{"compound": "methylated silica glass (SiCOH) with three Si atoms per methyl group (simulation cell Si30C10O55H30)", "system": "one Ne atom, bottleneck site of one supercell, within a ring formed by 11 Si and 11 O atoms, centred 1.74 Å from the closest atom of the undistorted network, shortest contact Ne···H = 2.16 Å", "method": "r2SCAN+rVV10", "remark": "the glass is a bond-switching model", "length of the jump through the saddle point [Å]": 4.8, "max. net displacement of a matrix atom in the diffusion jump [Å]": 0.2, "migration energy E_m for that individual jump from its shallower side, computed with coarser settings [eV]": 0.38, "diffusion barrier of that individual hop from its more stable site, with coarser settings [eV]": 0.39}
{"compound": "phosphorus-doped oxide (PSG) with 1 P per 8 Si (Si32P4O74 cell)", "system": "one Cl2 molecule, in the ring of 9 Si, 1 P and 10 O forming one cell's limiting constriction, whose centre lies 1.9 Å from the nearest atom of the undistorted network, shortest contact 2.76 Å for Cl···O", "method": "r2SCAN+rVV10", "remark": "the glass is a bond-switching model", "length of the jump through the saddle point [Å]": 3.8, "max. net displacement of a matrix atom in the diffusion jump [Å]": 0.7, "migration energy E_m for that individual jump from its shallower side, computed with coarser settings [eV]": 0.25, "diffusion barrier of that individual hop from its more stable site, with coarser settings [eV]": 1.56}
{"compound": "amorphous-phase SiO2", "system": "one CH4 molecule, at the bottleneck of one simulation cell, within a ring of 8 Si and 8 O, centered 2.02 Å from the nearest atom of the unperturbed glass, shortest contact H···O 2.14 Å", "method": "r2SCAN+rVV10", "remark": "a learned potential made the glass", "length of the jump through the saddle point [Å]": 5.8, "max. net displacement of a matrix atom in the diffusion jump [Å]": 0.5, "migration energy E_m for that individual jump from its shallower side, computed with coarser settings [eV]": 1.12, "diffusion barrier of that individual hop from its more stable site, with coarser settings [eV]": 1.71}
{"compound": "amorphous-phase Si2N2O", "system": "one Ne atom, in the ring of 7 Si, 6 N and 1 O forming one cell's limiting constriction, whose centre lies 1.86 Å from the nearest atom of the undistorted network, shortest contact 2.14 Å for Ne···O", "method": "r2SCAN+rVV10", "remark": "a learned potential made the glass", "length of the jump through the saddle point [Å]": 2.5, "max. net displacement of a matrix atom in the diffusion jump [Å]": 0.1, "migration energy E_m for that individual jump from its shallower side, computed with coarser settings [eV]": 0.39, "diffusion barrier of that individual hop from its more stable site, with coarser settings [eV]": 1.20}
{"compound": "silicon oxycarbide (amorphous, 9 at% C, 0 at% H, model formula Si42C10O64)", "system": "one He atom, in the ring of 10 Si, 1 C and 9 O forming one cell's limiting constriction, whose centre lies 2.34 Å from the nearest atom of the undistorted network, shortest contact 2.38 Å for He···O", "method": "r2SCAN+rVV10", "remark": "the glass is a bond-switching model", "length of the jump through the saddle point [Å]": 4.7, "max. net displacement of a matrix atom in the diffusion jump [Å]": 0.0, "migration energy E_m for that individual jump from its shallower side, computed with coarser settings [eV]": 0.15, "diffusion barrier of that individual hop from its more stable site, with coarser settings [eV]": 0.16}
{"compound": "amorphous hydrogenated silicon with 10 at.% hydrogen content (simulated as H12Si108)", "system": "one CH4 molecule, bottleneck site of one cell, centred 0.84 Å from the nearest atom of the original gas-free glass, encircled by 11 Si ring atoms, nearest contact hydrogen to hydrogen at 1.86 Å", "method": "r2SCAN+rVV10", "remark": "a learned potential made the glass", "length of the jump through the saddle point [Å]": 6.4, "max. net displacement of a matrix atom in the diffusion jump [Å]": 2.0, "migration energy E_m for that individual jump from its shallower side, computed with coarser settings [eV]": 1.32, "diffusion barrier of that individual hop from its more stable site, with coarser settings [eV]": 2.71}
{"compound": "fluorosilicate glass (SiOF) with 7% F (modelled as Si36F8O68)", "system": "one H2O molecule, at one cell's bottleneck, in a ring of 8 Si and 8 O atoms, centred 1.72 Å from the nearest atom of the undisturbed glass, closest contact H to F 1.91 Å", "method": "r2SCAN+rVV10", "remark": "the glass is a bond-switching model", "length of the jump through the saddle point [Å]": 3.4, "max. net displacement of a matrix atom in the diffusion jump [Å]": 1.1, "migration energy E_m for that individual jump from its shallower side, computed with coarser settings [eV]": 0.19, "diffusion barrier of that individual hop from its more stable site, with coarser settings [eV]": 0.58}
{"compound": "amorphous SiO2 with one OH group to six Si (modelled as Si36O75H6)", "system": "one Ar atom, at one cell's bottleneck, in a ring of 10 Si and 10 O atoms, centred 0.64 Å from the nearest atom of the undisturbed glass, closest contact Ar to H 2.32 Å", "method": "r2SCAN+rVV10", "remark": "the glass is a bond-switching model", "length of the jump through the saddle point [Å]": 6.5, "max. net displacement of a matrix atom in the diffusion jump [Å]": 0.3, "migration energy E_m for that individual jump from its shallower side, computed with coarser settings [eV]": 1.69, "diffusion barrier of that individual hop from its more stable site, with coarser settings [eV]": 1.91}
{"compound": "hydrogenated amorphous silicon carbide (SiC:H) with 42% H (modelled as Si40C44H60)", "system": "one Ar atom, at one cell's bottleneck, in a ring of 12 Si and 12 C atoms, centred 1.4 Å from the nearest atom of the undisturbed glass, closest contact Ar to H 2.23 Å", "method": "r2SCAN+rVV10", "remark": "the glass is a bond-switching model", "length of the jump through the saddle point [Å]": 4.4, "max. net displacement of a matrix atom in the diffusion jump [Å]": 0.6, "migration energy E_m for that individual jump from its shallower side, computed with coarser settings [eV]": 1.29, "diffusion barrier of that individual hop from its more stable site, with coarser settings [eV]": 2.04}
{"compound": "amorphous SiOCN with 11% H (modelled as Si40O40N18C10H14)", "system": "one triplet O2 molecule, at one cell's bottleneck, in a ring of 9 Si, 2 C, 4 N and 3 O atoms, centred 1.97 Å from the nearest atom of the undisturbed glass, closest contact O to H 2.37 Å", "method": "r2SCAN+rVV10", "remark": "the glass is a bond-switching model; the search can miss sites where the gas takes an electron or reacts", "length of the jump through the saddle point [Å]": 9.1, "max. net displacement of a matrix atom in the diffusion jump [Å]": 0.1, "migration energy E_m for that individual jump from its shallower side, computed with coarser settings [eV]": 0.89, "diffusion barrier of that individual hop from its more stable site, with coarser settings [eV]": 1.05}
{"compound": "porous carbon-doped oxide (SiCOH) with a methyl-to-silicon ratio of 2:3 (Si27C18O45H54 supercell)", "system": "one H2 molecule, single-cell bottleneck, center-to-nearest-atom distance 2.85 Å in the pristine glass, closest gas–glass approach 2.73 Å between H and H", "method": "r2SCAN+rVV10", "remark": "the glass is a bond-switching model; the gas only turns or shifts at the saddle; a lower path may be missing; the top is approximate, as no saddle converged", "length of the jump through the saddle point [Å]": 0.2, "max. net displacement of a matrix atom in the diffusion jump [Å]": 0.1, "migration energy E_m for that individual jump from its shallower side, computed with coarser settings [eV]": 0.04, "diffusion barrier of that individual hop from its more stable site, with coarser settings [eV]": 0.05}
{"compound": "amorphous SiCN:H dielectric whose H atomic fraction is 39% (represented by Si36N22C28H54)", "system": "one NH3 molecule, one amorphous cell, at the diffusion path's bottleneck, nearest atom 1.9 Å from its center in the gas-free matrix, minimum penetrant–matrix distance N–H 2.02 Å", "method": "r2SCAN+rVV10", "remark": "the glass is a bond-switching model", "length of the jump through the saddle point [Å]": 4.6, "max. net displacement of a matrix atom in the diffusion jump [Å]": 2.1, "migration energy E_m for that individual jump from its shallower side, computed with coarser settings [eV]": 0.34, "diffusion barrier of that individual hop from its more stable site, with coarser settings [eV]": 0.37}
{"compound": "amorphous-phase Si4O5N2", "system": "one HF molecule, in the ring of 8 Si, 3 N and 5 O forming one cell's limiting constriction, whose centre lies 1.91 Å from the nearest atom of the undistorted network, shortest contact 1.80 Å for H···O", "method": "r2SCAN+rVV10", "remark": "a learned potential made the glass; for the intact gas, which may also react with the glass", "length of the jump through the saddle point [Å]": 3.3, "max. net displacement of a matrix atom in the diffusion jump [Å]": 0.5, "migration energy E_m for that individual jump from its shallower side, computed with coarser settings [eV]": 0.18, "diffusion barrier of that individual hop from its more stable site, with coarser settings [eV]": 0.86}
{"compound": "borophosphosilicate glass with three B and two P to 14 Si (modelled as Si28B6P4O75)", "system": "one CO molecule, at one cell's bottleneck, in a ring of 5 Si, 1 B, 1 P and 7 O atoms, centred 2.03 Å from the nearest atom of the undisturbed glass, closest contact C to O 2.41 Å", "method": "r2SCAN+rVV10", "remark": "the glass is a bond-switching model", "length of the jump through the saddle point [Å]": 4.6, "max. net displacement of a matrix atom in the diffusion jump [Å]": 0.4, "migration energy E_m for that individual jump from its shallower side, computed with coarser settings [eV]": 0.30, "diffusion barrier of that individual hop from its more stable site, with coarser settings [eV]": 0.83}
{"compound": "amorphous-phase HfSiO4", "system": "one Ar atom, in the ring of 2 Hf, 6 Si and 8 O forming one cell's limiting constriction, whose centre lies 1.48 Å from the nearest atom of the undistorted network, shortest contact 2.48 Å for Ar···O", "method": "r2SCAN+rVV10", "remark": "a learned potential made the glass; bonds of the glass change", "length of the jump through the saddle point [Å]": 4.4, "max. net displacement of a matrix atom in the diffusion jump [Å]": 0.3, "migration energy E_m for that individual jump from its shallower side, computed with coarser settings [eV]": 0.97, "diffusion barrier of that individual hop from its more stable site, with coarser settings [eV]": 1.00}
{"compound": "hydrogenated amorphous carbon (a-C:H) with 36% H (modelled as C96H54)", "system": "one CO2 molecule, at one cell's bottleneck, centred 1.79 Å from the nearest atom of the undisturbed glass, closest contact O to H 1.90 Å", "method": "r2SCAN+rVV10", "remark": "the glass is a bond-switching model; for the intact gas, which may also react with the glass", "length of the jump through the saddle point [Å]": 2.2, "max. net displacement of a matrix atom in the diffusion jump [Å]": 0.6, "migration energy E_m for that individual jump from its shallower side, computed with coarser settings [eV]": 0.33, "diffusion barrier of that individual hop from its more stable site, with coarser settings [eV]": 0.63}